hydroxylated α-Al₂O₃ substrate, (0001) face, bridging OH site density 15.3 nm⁻², reaction O-H* + Fe(iPr-amd)2 → O-Fe(iPr-amd)* + HiPr-amd (first ligand exchange; iPr-amd = N,N'-diisopropylacetamidinato), lateral cell area of 1.37 nm² by r²SCAN+rVV10 -> Fe–O distance for the bond formed in the reaction, in the product 1.85 Å